Computed values

Task: estimate the HSE06 hybrid DFT result for SnPbSb2O4Cl2 [Amm2] (remark: doubtful: it includes the strain energy of another functional's geometry).
Answer: formation energy referenced to the Cmcm phases of PbSbO₂Cl and SnSbO₂Cl -2.454 meV/atom